First-principles data

r²SCAN+rVV10 gives Au1 Bi2 Pr1 in No. 129 a mean atoms-in-molecules (AIM) charge on Pr of 1.51 e, a mean atoms-in-molecules (AIM) charge on Au of -0.72 e and a mean atoms-in-molecules (AIM) charge on Bi of -0.39 e.
r²SCAN+U+rVV10 gives TlMgVBr6 in C2 a mean atoms-in-molecules (AIM) charge on Tl of 0.73 e, a mean atoms-in-molecules (AIM) charge on Mg of 1.71 e, a mean atoms-in-molecules (AIM) charge on V of 1.64 e and a mean atoms-in-molecules (AIM) charge on Br of -0.68 e.
r2SCAN gives KNa11 in P6/mmm a mean atoms-in-molecules (AIM) charge on K of 0.55 e and a mean atoms-in-molecules (AIM) charge on Na of -0.05 e.
r2SCAN gives NiAgIn in Cmcm a mean atoms-in-molecules (AIM) charge on Ni of -0.26 e, a mean atoms-in-molecules (AIM) charge on Ag of -0.15 e and a mean atoms-in-molecules (AIM) charge on In of 0.41 e.